Task: estimate the HSE06 result for Fe2Co [I4/mmm] (remark: without LO-TO splitting).
Answer: ω_max(Γ) 319 1/cm

Q: What does HSE06 give for SrPt5 [P6/mmm] (-2.4% biaxial strain in the (10-10) plane) (remark: without LO-TO splitting)?
A: The ω_max(Γ) is 225 1/cm.

Q: What does EAM (force field) give for MoTaW4 [Cmmm, #65] (remark: without LO-TO splitting)?
A: The ω_max(Γ) is 237 1/cm.

Task: estimate the SevenNet-0 (machine-learned potential) result for Pb2Sb2O7 [C2/m, #12] (remark: without LO-TO splitting).
Answer: ω_max(Γ) 720 1/cm

Q: What does PBEsol give for alpha-Co [P63/mmc, #194] ([1-100], [0001] shear strain component = +1.5%) (remark: without LO-TO splitting)?
A: The ω_max(Γ) is 267 1/cm.

Task: estimate the PET-MAD-S 1.6 (machine-learned potential) result for InAl3Sb2P2 [P3m1] (+1.5% uniaxial strain along [1-100], other dimensions held) (remark: without LO-TO splitting).
Answer: ω_max(Γ) 422 1/cm

Q: What does PBEsol give for NaCaAlH6 [F-43m] (remark: without LO-TO splitting)?
A: The ω_max(Γ) is 1535 1/cm.

Task: estimate the Stillinger-Weber (force field) result for CdZn3S2Se2 [Pm, #6] (remark: without LO-TO splitting).
Answer: ω_max(Γ) 440 1/cm